Calculated properties

RbAg4In6 (P-6m2), at 2 GPa by WC → near-Fermi-level density of states (DOS, window half-width ≈ 0.4 eV) 0.316 states/eV per atom
NbTiCN (Cm, No. 8) by DFT (PBEsol) (remark: doubtful: two programs disagree under PBEsol) → near-Fermi-level density of states (DOS, window half-width ≈ 0.4 eV) 0.341 states/eV per atom
RuW2NbO8 (Cmmm, No. 65) by DFT (PBEsol) (remark: doubtful) → near-Fermi-level density of states (DOS, window half-width ≈ 0.4 eV) 0.314 states/eV per atom
CaCu3Ti4O12 (Im-3), +1.5% biaxial strain in the (111) plane, other dimensions held by DFT (PBEsol) → near-Fermi-level density of states (DOS, window half-width ≈ 0.4 eV) 0.168 states/eV per atom, electron spin polarization in an energy window around EF 1.20 %, maximum site-projected spin moment 0.538 μB, elastic strain energy 6.405 meV/atom, mean in-plane stress σ∥ (positive = tensile) 7.150 GPa [expt.: unstrained CaCu3Ti4O12 (perovskite-like, Im-3): ordered moment 1 μB (powder, for Cu, neutron diffraction)]
IrCo3Si8 (Cmmm, No. 65) by r²SCAN+rVV10 → near-Fermi-level density of states (DOS, window half-width ≈ 0.4 eV) 0.294 states/eV per atom
W2Ta2S3Se5 (P3m1, No. 156) by r²SCAN+rVV10 → near-Fermi-level density of states (DOS, window half-width ≈ 0.4 eV) 0.340 states/eV per atom
HfVAlC (P-6m2), P3m1 order with 0% unlike pairs by optB88-vdW → near-Fermi-level density of states (DOS, window half-width ≈ 0.4 eV) 0.500 states/eV per atom
monoclinic Ni4B3, (001) in-plane biaxial strain of +2% by DFT-LDA → near-Fermi-level density of states (DOS, window half-width ≈ 0.4 eV) 0.433 states/eV per atom, elastic strain energy 9.396 meV/atom, mean in-plane stress σ∥ (positive = tensile) 9.030 GPa
Cu2SSe (P3m1, No. 156), +0.75% uniaxial deformation along [0001] by DFT-LDA → near-Fermi-level density of states (DOS, window half-width ≈ 0.4 eV) 0.351 states/eV per atom
Pt3NiSi4 (P2_1/m, No. 11), under +1.2% shear between [100] and [010] by DFT (PBEsol) → near-Fermi-level density of states (DOS, window half-width ≈ 0.4 eV) 0.263 states/eV per atom, elastic strain energy 0.486 meV/atom, shearing stress (τ) 0.930 GPa
TaSnS2Te2 (Imm2) by LAK → near-Fermi-level density of states (DOS, window half-width ≈ 0.4 eV) 0.313 states/eV per atom
Ga2AlB3As6 (Amm2) by rVV10 → near-Fermi-level density of states (DOS, window half-width ≈ 0.4 eV) 0.075 states/eV per atom
NbW3Te8 (Pmm2) by r2SCAN meta-GGA → near-Fermi-level density of states (DOS, window half-width ≈ 0.4 eV) 0.322 states/eV per atom
SnSi11 (C222, No. 21), under 12 GPa by DFT (PBEsol) → near-Fermi-level density of states (DOS, window half-width ≈ 0.4 eV) 0.348 states/eV per atom
Hf2VN3 (C2/m, No. 12) by DFT (PBEsol) → near-Fermi-level density of states (DOS, window half-width ≈ 0.4 eV) 0.516 states/eV per atom, energy per atom referenced to the P2/m atomic arrangement -2.723 meV/atom
K4CrPtF12 (R-3m, No. 166), under biaxial strain of +1.5% in the (0001) plane, other dimensions fixed by DFT (PBE) (remark: doubtful) → near-Fermi-level density of states (DOS, window half-width ≈ 0.4 eV) 0.218 states/eV per atom, electron spin polarization in an energy window around EF 97.46 %
TiRu2IrO8 (P2/m, No. 10) by r²SCAN+rVV10 → near-Fermi-level density of states (DOS, window half-width ≈ 0.4 eV) 0.535 states/eV per atom
Zr4Fe6AlSb (P-3m1, No. 164), ferromagnetic (0001) sheets with alternating magnetization by LAK → near-Fermi-level density of states (DOS, window half-width ≈ 0.4 eV) 0.646 states/eV per atom, maximum site-projected spin moment 2.529 μB
TiSn (P-6m2, No. 187) by r2SCAN meta-GGA → near-Fermi-level density of states (DOS, window half-width ≈ 0.4 eV) 1.053 states/eV per atom
NbZrTi2O8 (I-4m2, No. 119) by PW91 (remark: doubtful) → near-Fermi-level density of states (DOS, window half-width ≈ 0.4 eV) 0.314 states/eV per atom
As4SeS (Pc, No. 7) by DFT-LDA (remark: doubtful) → near-Fermi-level density of states (DOS, window half-width ≈ 0.4 eV) 0.349 states/eV per atom
CuO2 (copper peroxide) (Fd-3m, No. 227) by r2SCAN meta-GGA → near-Fermi-level density of states (DOS, window half-width ≈ 0.4 eV) 0.623 states/eV per atom, electron spin polarization in an energy window around EF 67.71 %, maximum site-projected spin moment 0.365 μB
Pd2NI (P4_2, No. 77) by optB88-vdW → near-Fermi-level density of states (DOS, window half-width ≈ 0.4 eV) 0.701 states/eV per atom
Au2CuIn3Sn6 (P3m1, No. 156), (0001) in-plane biaxial strain of +1.6% by DFT (PBEsol) → near-Fermi-level density of states (DOS, window half-width ≈ 0.4 eV) 0.449 states/eV per atom, mean in-plane stress σ∥ (positive = tensile) 1.392 GPa